DFT results

Formula	Functional	Shortest distance across [Å]	Interface dipole [eV]
P63/mmc PtSn(10-10) on F-43m Li2AgSb(110)	r²SCAN+rVV10	2.63	1.11